DFT results

## Br1 Cl3 I2 Rb2 Te1 in Cm
DFT-HSE06 results
E_form: -1.15 eV per atom

## Pd5 Se1 in P-1
DFT-r2SCAN results
mean atomic volume: 15.4 Å^3/atom

## Au3SnSb2 in I4/mmm, (100) surface, 4.0 Å film
r2SCAN+SOC results
remark: doubtful: it includes the strain energy of another functional's geometry
surface formation energy: 0.50 J m⁻²

## Nb2Co3Cu in Ama2, (110) surface, 8.5 Å film
DFT-r2SCAN results
density of states within about 0.2 eV of the Fermi energy: 0.848 states/eV per atom
spin polarization near the Fermi level: -13.43 %
largest single-site spin moment (m_max): 1.893 μ_B

## Cr1 K3 O8 in I-42m, Li_i× center, 24-atom cell
OFR2 results
computed maximum bandgap in the neighbourhood of the Fermi energy: 1.069 eV
computed energy separation between the highest filled and lowest empty states: 1.069 eV

## Ni4 Sb3 Sn1 Sr2 in P-4m2, Vac_Ni× center (site 2 of 3), 30-atom cell
DFT-HSE06 results
density of states within about 0.4 eV of the Fermi energy: 0.432 states/eV per atom

## Ir1 Rh1 in Pmmn
DFT-HSE06 results
remark: doubtful: it includes the strain energy of another functional's geometry
E_form: -0.02 eV per atom

## I3 Mn1 Rb1 in P6_3/mmc, Co_Mn center, 1 in 6
DFT-HSE06 results
computed energy separation between the highest filled and lowest empty states: 2.890 eV
total spin magnetic moment of the cell: 2 μ_B
largest single-site spin moment (m_max): 4.527 μ_B

## C6 Mo1 Ta4 V1(100) surface in C2/m, 9.3 Å film
DFT (LDA) results
remark: doubtful
density of states within about 0.2 eV of the Fermi energy: 0.361 states/eV per atom

## Ag1 Al7 in R-3m
DFT-PBEsol results
incompressibility: 89 GPa

## Ag4 Ge2 S4 Se1 Te1 in Cm
mTASK results
computed band gap: 1.41 eV

## Mo2 Nb1 O10 V1 in P4mm, H_i× center, 28-atom cell
DFT-r2SCAN results
maximum displacement of a host atom from its unrelaxed position: 0.468 Å

## In6 Mg6 Sr1 in C2/m, In_i× center, 26-atom cell
MS-PBEl results
density of states within about 0.4 eV of the Fermi energy: 0.354 states/eV per atom

## In1 La1 Mg1 Zn2(100) surface in I-4m2, 4.4 Å film
r2SCAN+D4+SOC results
work function: 3.56 eV

## Ge1 Mn2 Si1 Y1(100) surface in I4mm, 7.7 Å film
MACE-MPA-0 (machine-learned potential) results
surface formation energy: 1.67 J m⁻²

## Al2 Cu1 Ti3 in P2/m
DFT-PBEsol results
lowest optical phonon frequency at Γ (imaginary shown as negative): 105.0 cm⁻¹

## Hf1 Pd5 Zn1 in P4/mmm, Pd_i× center, 28-atom cell
DFT-r2SCAN results
density of states within about 0.4 eV of the Fermi energy: 0.455 states/eV per atom

## Al2 Cu1 Ni3 in P4/mmm, Vac_Ni× center (next to 8 Al and 6 Ni), 24-atom cell
DFT-r2SCAN results
average outward breathing displacement of the defect's nearest neighbours: -0.018 Å
maximum displacement of a host atom from its unrelaxed position: 0.069 Å

## K3 Nb1 O2 S1 Se1 in Cm
DFT-r2SCAN results
θ_D from the mean sound velocity: 198.2 K

## RbAgC2 in P4/mmm, (110) surface, 18.9 Å film
r2SCAN+rVV10 results
electron affinity (EA): 2.43 eV

## Pd3 Zr1 in I4/mmm
DFT-r2SCAN results
density of states within about 0.2 eV of the Fermi energy: 0.345 states/eV per atom
mean Fermi speed: 5.373 10⁵ m/s

## Pd3Ni3Sn2 in Pmmm, neutral Ni-on-Pd antisite (next to 4 Ni, 4 Pd and 4 Sn), 32-atom cell
DFT-HSE06 results
density of states within about 0.4 eV of the Fermi energy: 0.462 states/eV per atom

## Cu1 Mg1 P1(10-10) surface in P6_3mc, 3.4 Å film
DFT-r2SCAN results
average nearest-neighbor distance: 2.314 Å
film thickness t from the outermost nuclear positions: 1.947 Å
closest atom–atom distance: 2.173 Å

## B1 S2 Se3 Y6 in C2/m
HISS results
computed band gap: 0.00 eV

## Ge2 Si2 Sn3 in P1, Ge_Sn× center (next to 3 Ge and 1 Sn), 28-atom cell, from the pure elements
DFT-HSE06 results
remark: doubtful: it includes the strain energy of another functional's geometry
formation energy: -0.02 eV

## Mo8 W1 in I4/mmm, W_Mo× center (next to 8 Mo), 27-atom cell
DFT-r2SCAN results
density of states within about 0.4 eV of the Fermi energy: 0.575 states/eV per atom

## Ge2 Hf1 Zr1 in R-3m, Hf_Zr× center, 28-atom cell
rev-vdW-DF2 results
density of states within about 0.4 eV of the Fermi energy: 0.266 states/eV per atom

## Mn1 Pt3 in P6_3/mmc
DFT-PBEsol results
E_form: -0.24 eV per atom

## titanium diselenide in P6_3/mmc
r2SCAN+rVV10 results
remark: doubtful: it includes the strain energy of another functional's geometry
E_form: -1.23 eV per atom

## HgC4N2H4Br2 in C2/m, neutral C-on-N antisite, 26-atom cell, from the pure elements
DFT (LDA) results
remark: doubtful: it includes the strain energy of another functional's geometry
formation energy: 2.37 eV

## Cu1 Mg4 Y1 in Cmmm, Pb_Mg center (site 2 of 6), 1 in 32
PET-OMat-S (machine-learned potential) results
substitution energy: -0.54 eV

## tetragonal barium tungstate, Cd_W center, 1 in 8
optB86b-vdW results
total spin magnetic moment of the cell: 4 μ_B
largest single-site spin moment (m_max): 0.691 μ_B